Simulation summary

Compound; Case; Theory; Remark; ΔE_seg from a substitutional site in bulk TaN (negative = attractive) [eV]
Si_Ta at the (10-12) twin boundary of WC-type TaN; solute swapped for a Ta atom 1.6 Å from the plane of the boundary, one per 0.69 nm² of boundary area; r2SCAN meta-GGA; not checked against measurements; -0.37